DFT results

reaction Al(Me-amd)I* → AlI* + Me-amd* on Al-terminated θ-CuAl2(001), Me-amd: N,N'-dimethylacetamidinate
functional: harmonic transition-state theory on rev-vdW-DF2
remark: this method missed its lab check on barriers
log10 of the forward rate constant in s⁻¹ (200 °C): 8.8
log10 of the forward rate constant in s⁻¹ (300 °C): 9.7
log10 of the forward rate constant in s⁻¹ (400 °C): 10.4
log10 of the backward rate constant in s⁻¹ (300 °C, per site at unit coverages): 10.0

CHCC(CH)CHC(ads) → CHCCHC(ads) + CHC(ads) on Ru(101̄5)
functional: rev-vdW-DF2
remark: this method missed its lab check
activation barrier from the adsorbed reactant: 0.39 eV

cyclo[C(CH₃)(O)CHCHCHCH]* → CH₃C(O)CHCHCHCH* on Ir(111)
functional: rev-vdW-DF2
C-C distance in the transition state (breaking bond): 2.21 Å
magnitude of the transition state's imaginary frequency (rigid slab): 403 cm-1
net Bader charge on the adsorbate in the transition state: -0.43 e
zero-point correction to the forward barrier: -0.08 eV

m-hafnium oxide, oxygen self-interstitial adjacent to a hydrogen interstitial (Oᵢ–Hᵢ), charge -1, C1 symmetry, local vibrational mode: the 2nd highest of 3, a bend or wag of H across its bond to O
functional: r2SCAN meta-GGA
harmonic wavenumber: 1021 cm-1
harmonic wavenumber (¹⁸O in place of ¹⁶O at the defect's O): 1020 cm-1

amorphous InGaZnO₄ with a low mass density of 5.53 g cm⁻³, O atom (bonded to 2 In and 1 Ga; 3.05 Å from the defect) at interstitial H (charge -1; as a hydroxyl; nearest metals Ga at 2.6 Å, Ga at 2.7 Å, Zn at 2.8 Å, In at 2.9 Å and In at 3.0 Å)
functional: HSE06 on r2SCAN geometries
remark: such values missed their lab check; a learned potential made the glass; metals trap two of the electrons, and in HSE06 such forms are almost never as stable as charge +1; includes a lasting rearrangement of the glass
quadrupole coupling C_Q of ¹⁷O: 5.02 MHz

m-zirconia, aluminum incorporated on the zirconium sublattice (Al(Zr)), charge +1, spin 1, about C1 symmetry, nucleus: O with 3 Zr at 2.05 to 2.17 Å, 4.71 Å from the atom with the most spin
functional: HSE06 hybrid DFT
remark: a lower, rearranged state exists
isotropic ¹⁷O hyperfine coupling a: -5.00 MHz
axial ¹⁷O hyperfine coupling b (A∥ = a + 2b): -5.62 MHz
quadrupole coupling eQVzz/h of ¹⁷O: -0.63 MHz
field-gradient asymmetry η: 0.89
net spin on the atom (in its Voronoi cell): 0.065 electrons
net s spin on the atom (in its PAW sphere): 0.002 electrons

zincblende indium phosphide [F4̄3m], missing phosphorus atom (v(P)), global-minimum configuration found for each charge state
functional: HSE06 hybrid DFT
transition level above the valence band top at a hydrostatic volume change of -1.5% (+3/+1): 0.138 eV
transition level above the valence band top at a hydrostatic volume change of +1.5% (+3/+1): 0.374 eV
transition level above the valence band top at -2% biaxial strain in the (001) plane in the most favourable orientation (+3/+1): 0.009 eV
transition level above the valence band top at +2% biaxial strain in the (001) plane in the most favourable orientation (+3/+1): 0.263 eV
transition level above the valence band top at -1% strain under uniaxial stress along [110] in the most favourable orientation (+3/+1): 0.146 eV
transition level above the valence band top at +1% strain under uniaxial stress along [110] in the most favourable orientation (+3/+1): 0.253 eV

dissociative electron capture by gaseous SiCl₂(C₂H₄) to form the SiCl₂⁻ anion and neutral C₂H₄
functional: ωB97M-V//ωB97X-D3(BJ)
remark: not checked against measurements
thermochemical threshold energy at 0 K: -0.19 eV

interface-adjacent O vacancy for o-Hf₀.₅Zr₀.₅O₂(100) on a-SiO₂, 1.8 Å into the amorphous SiO2 from interface 1, total charge 0, reaction: Si-Si + H2O → Si-OH + H-Si
functional: r2SCAN meta-GGA
remark: one path at one site in one model; the bonds that change differ from those named; not checked against measurements
energy of the initial state relative to the neutral site alone and H2O in the gas: -0.75 eV
energy of the transition state relative to the neutral site alone and H2O in the gas: 1.38 eV
energy of the final state relative to the neutral site alone and H2O in the gas: -0.43 eV

antipolar orthorhombic (Pbca) ZrO₂ co-doped with 3.12 cat.% In and 3.12 cat.% Nb, zero stress, one Zr₃₀InNbO₆₄ special quasirandom structure (SQS)
functional: DFT-LDA
remark: not checked against measurements
energy relative to the polar Pca21 phase: -13.7 meV per formula unit

amorphous SiO₂ surface at a coverage of 4.1 OH per nm², Cl atom (in C3H7Cl2Si; bonded to Si; one of 2 alike) of the adsorbed product of the step O-H* + Si(nPr)Cl3 → O-Si(nPr)Cl2* + HCl, adsorbed at a surface density of 0.69 × 10¹⁴ per cm²
functional: HSE06 ΔSCF on r2SCAN+rVV10 geometries
remark: not checked against measurements; one small patch, and a learned potential made the glass; the surface is metastable, as it has a lower form; the product may have lower forms
core-level Cl 2p3/2 binding-energy shift (relative to Cl bonded to Si in gaseous Si(nPr)Cl3): -0.37 eV

W(110) (clean surface), reaction Hf(NMe2)4 → C8H23HfN4* + H* (by C-H scission; Hf(NMe2)4 = tetrakis(dimethylamido)hafnium) at a full inhibitor layer of p-toluidine (bound by toluidine → C7H8N* + ½ H2; 2.0 per nm²), less one molecule per cell,, 1.48 nm² supercell
functional: r2SCAN+rVV10
Bader charge of the reacting W atom at the transition state: 0.22 e
Bader charge of the reacting C atom at the transition state: 0.15 e
Bader charge of the reacting H atom at the transition state: -0.14 e

gas-phase reaction SrCp2 + HF → SrCpF + CpH
functional: r2SCAN-D4//PBE0-D3(BJ)
remark: not checked against measurements
reaction enthalpy at 298 K: -3.6 kJ/mol

F adsorbed on clean AlN(101̄0), coverage 4.3 nm⁻², removal of one surface atom as AlF3(g), 0.93 nm² surface cell
functional: rev-vdW-DF2//r2SCAN+rVV10
remark: not checked against measurements; a rebuilt layer, which a real surface needn't reach; an upper bound
removal energy (at the easiest site found, with any ligands taken from the surface): 6.78 eV

wurtzite Ga₀.₇₅Sc₀.₂₅N doped with 4.17% La on the cation sites, zero stress, one Ga₃₄Sc₁₂La₂N₄₈ special quasirandom structure (SQS)
functional: HSE06 hybrid DFT
remark: the same calculation in r2SCAN+rVV10 missed its lab check
optical permittivity perpendicular to c: 5.47
optical permittivity along c: 5.55

gas-phase reaction AlF(OH)2 → Al(OH)2 + F
functional: a collision-limit estimate on PBE0-D3(BJ)
remark: not checked against measurements
log10 of an upper bound on the high-pressure rate constant in s⁻¹ (200 °C): -52.3
log10 of an upper bound on the high-pressure rate constant in s⁻¹ (300 °C): -40.3
log10 of an upper bound on the high-pressure rate constant in s⁻¹ (400 °C): -31.8

the reaction Ta(NH)Cl2* → TaNCl2* + H* on N-terminated ε-TaN(10-11)
functional: rev-vdW-DF2
remark: the barrier may be far too high, as the path may not begin at the reactant's lowest pose
N-H distance in the transition state (breaking bond): 1.37 Å
magnitude of the transition state's imaginary frequency (rigid slab): 1403 cm-1
net Bader charge on the adsorbate in the transition state: -0.56 e
zero-point correction to the forward barrier: -0.17 eV

Al₃Ni₂ [P3̄m1], migration of the hydrogen interstitial, tunnelling ignored, direction of most rapid transport, little directional dependence
functional: RPBE + harmonic transition-state theory on rescaled r2SCAN geometries and vibrations
remark: not checked against measurements
log10 of the diffusivity in m²/s (100 °C): -13.6
log10 of the diffusivity in m²/s (400 °C): -10.2
log10 of the diffusivity in m²/s (800 °C): -8.6
activation energy of diffusion (Arrhenius slope at 400 °C): 0.56 eV
log10 of the diffusion prefactor D0 in m²/s (400 °C): -6.0

SiF₄(ads) → SiF₃(ads) + F(ads) on tetragonal MoSi₂(112) (Si termination, F precoverage 14.5 nm⁻²), surface cell area 1.24 nm²
functional: r2SCAN+rVV10//rev-vdW-DF2
remark: the same calculation in rev-vdW-DF2 missed its lab check on clean surfaces' barriers; the layer has a lower arrangement that the search missed; the surface itself rearranges; counts from the reactant's rearranged layer; the top may be too high, as its layer is in a higher form than the reactant's; may include a further rebuilding of the surface; only an estimate, as no saddle converged
energy of the transition state relative to the gas-phase reactant: 2.71 eV
energy of the transition state less that on the clean surface, both relative to the gas: 2.06 eV

second intermediate in the aqueous cleavage of the Sn-O bond of Sn(CH3)(OH)2-OSn(OH)2CH3 (a cluster model of a tin-oxo resist) by HO2⁻ (keeping its O-O bond), 3 further explicit waters, etchant at 1 mol/L, a path on which the metal first binds the new group; at this point: with the bond whole and a new group other than water on the metal
functional: B3LYP-D4/C-PCM
Sn-O distance (bond to the leaving group): 2.090 Å

an extra Ta atom in amorphous TaB2, relaxed from the largest voids, mean over sites
functional: RPBE on r2SCAN geometries
remark: the same calculation in r2SCAN missed its lab check; a learned potential made the glass; single hops understate the barrier to diffusion
barrier of the easiest single hop: 2.99 eV
solution energy at the easiest hop's saddle (against bulk Ta): 2.95 eV

Ge-Ge bond cleavage in Ge(GeH₃)(OH)₂-GeH₃ (a cluster model of germanium) by OH⁻ in aqueous solution, 3 additional explicit water molecules, 1 M etchant, associative mechanism
functional: ωB97M-V/C-PCM//B3LYP-D4
remark: this method missed its lab check; ωB97M-V's barriers for Ge and SiGe are far above those from measured etch rates
Gibbs energy barrier at 25 °C (largest rise from the reactants or any minimum reached first): 60.4 kJ/mol
log10 of the Eyring rate per bond in s⁻¹ (25 °C, 1 mol/L of etchant): 2.2

amorphous In-Ga-Zn-O (In:Ga:Zn = 4:1:1), O atom (bonded to 2 In and 2 Zn; 3.41 Å from the defect) at an O vacancy holding one H (charge -1; as H on metal; the missing O was bonded to 1 In and 2 Ga; nearest metals Zn at 1.7 Å, In at 1.8 Å, In at 2.3 Å, In at 2.4 Å and Ga at 3.5 Å)
functional: r2SCAN meta-GGA
remark: not checked against measurements; a learned potential made the glass; metals trap two of the electrons, and in HSE06 such forms are almost never as stable as charge +1; without the cell's charged background, about 0.2 eV higher per unit of positive charge; with the core hole its sign may differ
initial-state O 1s binding-energy shift (relative to its element's mean in the defect-free film): 0.47 eV
initial-state O 1s binding-energy shift (relative to the same atom without the defect): -0.05 eV

gas-phase dissociative ionization e⁻ + ZnEt(OH) → ZnEt + OH⁺ + 2 e⁻
functional: r2SCAN-D4//ωB97X-D3(BJ)
remark: not checked against measurements
thermochemical threshold energy at 0 K: 17.20 eV

CH₃C(CH₂)NH₂(a) → CH₃C(CH)NH₂(a) + H(a) on the Rh(111) facet
functional: optB88-vdW//rev-vdW-DF2
remark: the same calculation in rev-vdW-DF2 missed its lab check
activation barrier from the adsorbed reactant: 0.48 eV
energy of the transition state relative to the gas-phase reactant: -1.38 eV

shorted metal-ferroelectric-metal structure of Pca2_1 Hf₀.₅Zr₀.₅O₂(001) with Ru(0001) as top and bottom electrodes, 8 cation monolayers, chemically ordered, hcp Ru epitaxially strained to the ferroelectric, atomically sharp interfaces, monodomain, P referenced to the Fm-3m fluorite phase
functional: TASK on r2SCAN+rVV10 geometries
remark: not checked against measurements; the electrode is strained by up to 5.9%
out-of-plane electric field in the film (negative if it opposes the polarization): 1.6 MV/cm

an O vacancy with added 2 F near the interface of amorphous Al2O3 on amorphous InGaZnO4, 1.6 Å into the amorphous InGaZnO4 from interface 2
functional: HISS
remark: one site in one model; includes a wider rearrangement of the stack; a lower structure may be missing; not checked against measurements
binding energy (positive if bound) relative to 2 free F atoms (Fermi level at the VBM of amorphous InGaZnO4): 2.20 eV
binding energy (positive if bound) relative to 2 free F atoms (Fermi level at mid-gap of amorphous InGaZnO4): 5.75 eV

SiF₂I₂* → SiF₂I* + I* on the Si-terminated tetragonal WSi₂(112) surface
functional: rev-vdW-DF2
remark: not checked against measurements
reaction energy (each species adsorbed separately): -1.50 eV

isolated Ru adatom on 2 ML of pseudomorphic W on Ta(110)
functional: DFT (PBEsol)
remark: not checked against measurements; the added element's arrangement is assumed
hopping diffusion barrier in the easiest direction: 0.839 eV

gaseous RhCp(OH2), name: aqua(cyclopentadienyl)rhodium
functional: PBE0-D3(BJ)//ωB97X-D3(BJ)
remark: not checked against measurements
vertical ionization energy: 6.15 eV
adiabatic ionization energy: 5.82 eV
vertical electron affinity: 0.24 eV
adiabatic electron affinity (the anion is in loosely held pieces): 0.49 eV
anion vertical detachment energy (the anion is in loosely held pieces): 1.01 eV

PEt3 adsorbed on hydroxylated α-Al2O3(0001), with 15.3 bridging OH per nm², molecularly adsorbed at 0.73 per nm²
functional: HSE06-D3//r2SCAN+rVV10
remark: not checked against measurements
adsorption energy (negative if bound): -0.88 eV

gaseous Cu(nacnac)(PH3), name: (N,N'-dimethyl-2,4-pentanediiminato)(phosphine)copper
functional: ωB97M-V without VV10//ωB97X-D3(BJ)
dipole moment: 2.31 D